Computed values

cubic K4Br3F [Pm-3m]; r2SCAN+D3(BJ) (remark: doubtful: it includes the strain energy of another functional's geometry); alloy formation enthalpy from the Fm-3m parent compounds KF and KBr: 116.5 meV atom⁻¹